DFT results

Crystal, Symmetry, Theory, Remark, Result
Sc4CoAg3, P4/mmm, r2SCAN, "metallic, and in good metals electrons carry most of the heat", K/G 2.43; longitudinal sound velocity 4.77 km s⁻¹; transverse sound velocity 2.46 km s⁻¹; mean sound velocity v_m 2.75 km s⁻¹; characteristic Debye temperature Θ 308 K; minimum lattice thermal conductivity 0.76 W m-1 K-1
HfPtCu, I4mm, r2SCAN, -, interband ε_2 at 0.5 eV 0.20; interband ε_2 at 0.75 eV 2.7; interband ε_2 at 1 eV 5.5; interband ε_2 at 1.25 eV 12; interband ε_2 at 1.5 eV 18; interband ε_2 at 2 eV 13
TiRhZn2, F-43m, r2SCAN, -, Fermi-level density of states 0.73 per eV per atom
HfNbAs, Pnma, r2SCAN, -, absorptive part ε_2 of the interband dielectric function averaged from 800 to 2500 nm 34
YBCO-247 (Ba4Y2Cu7O15), -, r2SCAN, -, electric field gradient (EFG) V_zz at yttrium nuclei -1.82 ×10²¹ V/m²; asymmetry parameter η of the Y EFG tensor 0.30
Tl(BF4)F, P-1, r2SCAN, -, average QTAIM atomic volume of Tl 22.9 Å3; average QTAIM atomic volume of B 1.0 Å3; average QTAIM atomic volume of F 15.5 Å3
ZrVO4, P2_1/c, r²SCAN+U, -, volume per atom 11 Å3/atom
BaAg2Au3, Cmcm, r2SCAN, -, colour parameter L* 82; a* value -3; b* 8; chroma C* 8
Sc2FeRu4RhB2, P4/mbm, r2SCAN, -, number of electrons in occupied 3d states per Sc atom 1.8; E_F-referenced center of mass of the occupied Sc 3d partial DOS -2.32 eV; number of electrons in occupied 3d states per Fe atom 6.4; E_F-referenced center of mass of the occupied Fe 3d partial DOS -3.21 eV; number of electrons in occupied 4d states per Ru atom 7.3; E_F-referenced center of mass of the occupied Ru 4d partial DOS -2.43 eV
Y6C3Te, P2_1/m, r2SCAN, -, average QTAIM atomic volume of Y 19.0 Å3; average QTAIM atomic volume of C 22.2 Å3; average QTAIM atomic volume of Te 41.0 Å3
Sc2Co5P3, Cmc2_1, r2SCAN, -, N_3d(E_F) of Sc in states/(eV·Sc atom) 0.34; N_3d(E_F) of Co in states/(eV·Co atom) 0.54; N_3p(E_F) of P in states/(eV·P atom) 0.18
FeSbAs, P2_1/c, HSE06, -, calculated energy gap 0.0 eV